DFT results

Q: What does HSE give for a sheet of ClOV (remark: doubtful: this k-mesh is coarse for a metal)?
A: The ionization energy is 7.21 eV.

Q: What does r²SCAN give for B20 AlPt?
A: The density of states within about 0.2 eV of the Fermi level is 0.199 states/eV per atom.